Compound  Symmetry  Case  Functional  Remark  Result
Ag  Fm-3m  (001) top surface, current in that plane and perpendicular to [110], single crystal with fully diffuse surfaces  r2SCAN + a Boltzmann size-effect model  -  thin-film resistivity at 295 K (5 nm thick) 6.68 μΩ cm; thin-film resistivity at 295 K (10 nm thick) 4.60 μΩ cm; thin-film resistivity at 295 K (20 nm thick) 3.36 μΩ cm
neutral C atom interacting with a neutral Ru atom in vacuum  -  most stable electronic state found, E = 0 for the dissociated atoms  scalar-relativistic LDA  not checked against measurements  interaction energy (0.15 Å apart) 8704.1 eV; interaction energy (0.2 Å apart) 5127.0 eV; interaction energy (0.25 Å apart) 3257.9 eV; interaction energy (0.3 Å apart) 2137.8 eV; interaction energy (0.35 Å apart) 1448.9 eV; interaction energy (0.4 Å apart) 1014.4 eV
Pt5AgSi  P4/mmm  r2SCAN structure  r2SCAN+SOC  -  mean Fermi velocity 5.30 ×10⁵ m/s
a-GaZnO (Ga:Zn = 2:1)  -  O atom (neighbours Ga at 1.84 Å (which has 4 O), Ga at 1.86 Å (4 O), Zn at 1.91 Å (4 O)), sample 1, generated by quenching, no defect introduced  r2SCAN ΔSCF  not checked against measurements; a learned potential made the glass  core-level O 1s binding-energy shift (relative to its element's mean in the defect-free film) 0.31 eV
the reaction CH3C(CH)CHC(C)CH2* + O* → CH3C(C)CHC(C)CH2* + OH* on Ru(10-15)  -  -  optB88-vdW//rev-vdW-DF2  not checked against measurements  reaction energy (each species adsorbed separately) -0.47 eV
substrate-free film of 10 cation planes cut parallel to (110) from a halite-type MgO crystal (Fm-3m)  -  2×2 slab model with a 50 Å² cross section, 1 H₂O added to each of its two faces  r2SCAN on r2SCAN+rVV10 geometries  not checked against measurements; sensitive to the arrangement of H  magnitude of the difference between its faces' vacuum levels 0.01 eV
gaseous As(SH)2  -  name: bis(sulfanyl)arsenic  binary-encounter-Bethe (BEB) theory on Hartree-Fock orbitals with an ωB97M-V threshold  not checked against measurements  peak total electron-impact ionization cross section 12.0 Å²; electron energy at the peak of the ionization cross section 59 eV
the reaction CN* → C* + N* on Mo/N-terminated β-Mo2N(001)  -  -  optB88-vdW//rev-vdW-DF2  the same calculation in rev-vdW-DF2 missed its lab check; a lower path, on which other bonds change too, may exist  activation barrier from the adsorbed reactant 1.92 eV
the Al vacancy on Al/Ni-terminated CsCl-type NiAl(211)  -  ideal cut  DFT (PBEsol)  the same calculation in r2SCAN missed its lab check on pure metals' adatoms  migration barrier (along [01-1]) 1.18 eV; activation energy of diffusion, formation plus migration (along [01-1], stoichiometric crystal at 300 °C) 1.92 eV
a-InZnO (In:Zn = 1:3)  -  Zn atom (neighbours O at 1.97, 1.99 and 2.03 Å; H at 1.59 Å; nearest metal Zn at 2.75 Å; 1.59 Å from the defect) at an O vacancy holding one H (charge -1; as H on metal; the missing O was bonded to 1 In and 3 Zn; nearest metals Zn at 1.5 Å, Zn at 1.7 Å, Zn at 1.8 Å, Zn at 2.6 Å and Zn at 2.9 Å)  HSE06 on r2SCAN geometries  such values missed their lab check; a learned potential made the glass; metals trap two of the electrons, and in HSE06 such forms are almost never as stable as charge +1  quadrupole coupling C_Q of ⁶⁷Zn -24.2 MHz; field-gradient asymmetry η 0.15
SiGe (F-43m) with Bi on 3.12% of the Si sites (7.3×10²⁰ cm⁻³)  -  ordered alloy, periodic array of neutral dopants, at the undoped r2SCAN lattice, no spin-orbit coupling  HSE06 on r2SCAN geometries  not checked against measurements  energy of the conduction valley at L relative to the band edge (undoped host) 0.427 eV; change on doping in the energy of the conduction valley at L relative to the band edge 0.016 eV
H₃PO₄-promoted aqueous-phase hydrolysis of the Si-Ge linkage in the SiH₂(GeH₃)-GeH₃ cluster representing SiGe  -  explicit solvation by 3 extra waters, 1 molar etchant, direct channel, not via an adduct  ωB97M-V/SMD//B3LYP-D4  this method missed its lab check; a structure keeps a stray imaginary mode  Gibbs energy of the intermediate relative to the separated reactants (with the bond broken and a new group on the center, 25 °C) 128.0 kJ/mol
gas-phase reaction Ru(EtCp)2 → Ru(cyclo[C(CH2)CHCHCHCH])(EtCp) + CH3  -  -  optB88-vdW//PBE0-D3(BJ)  not checked against measurements  reaction enthalpy at 298 K 312.4 kJ/mol
one Zr atom on free-standing pristine monolayer 1T-SnS2  -  -  rev-vdW-DF2 on r2SCAN+rVV10 geometries  the same calculation in r2SCAN+rVV10 missed its lab check; may not be converged  binding energy (at its deepest site, against the free atom, positive if bound) 9.08 eV; energy relative to the free atom (at the transition state for passing through) -5.52 eV
thermal ALD of CoSi on Co/Si-terminated CoSi(100) using CpCo(CO)2 followed by SiH₃N(CH₃)₂  -  doses: 10 Pa for 2 s then 100 Pa for 10 s, with 5 s purges  a mean-field microkinetic model on RPBE//rev-vdW-DF2 (worse than guessing on published processes)  this model missed its lab check; growth from the precursor alone may be false; the model has no sink for the precursor's carbon, so any that stays limits growth; self-limited growth, off the film's composition, with solid C favoured  net Co growth per cycle (400 °C) 2.9 atoms/nm²; net Si growth per cycle (400 °C) 5.7 atoms/nm²
H interstitial close to the Si(001)/Al₂O₃ interface  -  0.2 Å into the Si from interface 2, the lower (001) face of Si against Al2O3, bonded to 1 O at charge +1, bonded to 1 Si at charge -1  r2SCAN meta-GGA  one site in one model; the same calculation in HSE06 missed its lab check  effective correlation energy U (charge 0) -0.36 eV
rock-salt NZr  -  diffusion of interstitial B, path: the lowest for long-range travel  r2SCAN meta-GGA  a rival form or path lies close; not checked against measurements  migration volume (positive if pressure raises the barrier) -0.4 Å³; slope of the migration barrier with tensile biaxial strain in the (001) plane (minimum over orientations) -55 meV/%; slope of the migration barrier with tensile biaxial strain in the (001) plane (maximum over orientations) 143 meV/%; slope of the migration barrier with tensile strain under uniaxial stress along [100] (minimum over orientations) -104 meV/%; slope of the migration barrier with tensile strain under uniaxial stress along [100] (maximum over orientations) 59 meV/%
displacement of 2 H₂O from [Sr(H₂O)₉]²⁺(aq) by HPO₄²⁻(aq) to form [Sr(HPO₄)(H₂O)₇](aq)  -  ligand, in any protonation state: phosphate  r2SCAN-D4/SMD//B3LYP-D4 with no outer waters  the same calculation in ωB97M-V/SMD missed its lab check; the method's mean absolute error on like measurements is 8.8 log units  log10 of the binding constant at 25 °C 9.1
Ni  Fm-3m  diffusion of interstitial Cl, FM spin configuration  RPBE  not checked against measurements  migration barrier for diffusion in three dimensions (without zero-point energy) 0.46 eV; migration barrier for diffusion in three dimensions (with zero-point energy) 0.45 eV
gaseous CH2OH  -  name: hydroxymethyl radical  PBE0-D3(BJ)//ωB97X-D3(BJ)  this method's mean absolute error is over its lab check's limit; the ion is at best metastable  adiabatic electron affinity -0.41 eV
amorphous Si3N4 with 4.3 NH2 and 4.3 NH per nm²  -  band of the antisymmetric Si-N stretch of NH bonded to two Si (one mode per cell), 1.2 nm² cell  DFT (PBEsol)  such values missed their lab check in r2SCAN+rVV10; one small patch, and a learned potential made the glass  harmonic wavenumber 937 cm-1
a-In–Ga–Zn–O with cation ratio In:Ga:Zn = 2:1:2  -  In atom (bonded to 6 O; 3.33 Å from the defect) at interstitial H (charge -1; as a hydroxyl; nearest metals Ga at 2.3 Å, In at 2.4 Å, In at 2.6 Å, Zn at 2.7 Å and In at 2.9 Å)  r2SCAN meta-GGA  not checked against measurements; a learned potential made the glass; metals trap two of the electrons, and in HSE06 such forms are almost never as stable as charge +1; without the cell's charged background, about 0.2 eV higher per unit of positive charge; with the core hole its sign may differ  initial-state In 1s binding-energy shift (relative to its element's mean in the defect-free film) -0.20 eV; initial-state In 1s binding-energy shift (relative to the same atom without the defect) 0.00 eV
gaseous RuClBr  -  name: bromochlororuthenium  ωB97M-V without VV10//ωB97X-D3(BJ)  -  dipole moment 0.11 D
dehydrated amorphous SiO₂ with strained, exposed Si sites and 1.4 free OH/nm²  -  O atom (bonded to H and C; accepting an H bond from O, donating an H bond to O) of intact adsorbed acetylacetone (enol), areal coverage of 0.69 per square nanometer  PBEsol ΔSCF on r2SCAN+rVV10 geometries  not checked against measurements; one small patch, and a learned potential made the glass; the surface is metastable, as it has a lower form; at best metastable, as a reacted form is lower  core-level O 1s binding-energy shift (relative to O bonded to H and C in gaseous Hacac) 0.83 eV